Computed values

compound  space group  theory  remark  energy of formation [eV per atom]
tetragonal ZrMnSb  P4/nmm  r2SCAN+rVV10  doubtful: it includes the strain energy of another functional's geometry  -0.30
orthorhombic Yb₃Ag₂HgGe₃  Ima2  r2SCAN meta-GGA  -  -0.57
Ca2Ni4AgAs3  P-4m2  HSE06 hybrid DFT  -  -0.57
tetragonal HfZr₄Ag  P4/mmm  DFT-LDA  -  -0.05
monoclinic HfZr₂PdNi₃As₄  Pm  r2SCAN meta-GGA  -  -0.86
TaNbC2  P-3m1  DFT (PBEsol)  -  -0.44
monoclinic In₃Ga₂N₂Sb₃  C2  PET-MAD-S 1.6 (machine-learned potential)  -  -0.07
ZrCoPtAl  F-43m  r2SCAN meta-GGA  -  -0.87